Rhodium at an interstitial site (Rhᵢ) in 4H-SiC (4H polytype, charge 0, spin 1/2, about C1 symmetry, nucleus: Rh with 4 C at 1.96 to 2.21 Å and 6 Si at 2.14 to 2.57 Å, part of the defect, 1.96 Å from the atom with the most spin) was studied in PBEsol on HSE06 geometries, where its N↑ − N↓ in the atom's Voronoi cell equals 0.212 electrons.